Compound; Symmetry; Case; Method; Remark; Direct multiphonon capture cross-section at 300 K (hole capture at charge -1) [cm²]
monoclinic HfO2; P21/c; C on O's site next to interstitial H, on the O site with 4 Hf neighbours at a mean 2.20 Å, net spin 1 μB at charge 0 and 0 μB at charge -1, in a metastable form at charge 0; DD-r2SCAN + one-dimensional multiphonon theory with HSE06 coupling; "one charge is never the lowest (negative U); the host also self-traps holes; other routes probably dominate; such values missed their lab check badly, and real capture can be far faster"; 1.7e-23
4H-SiC; P63mc; vacancy of C next to a vacancy of Si, on the hexagonal site of Si and the quasi-cubic site of C, net spin 2 μB at charge 0 and 1 μB at charge -1, in a metastable form at charge -1; r2SCAN + one-dimensional multiphonon theory with HSE06 coupling; "the spin is unsure; other routes probably dominate; such values missed their lab check badly, and real capture can be far faster"; 1.1e-21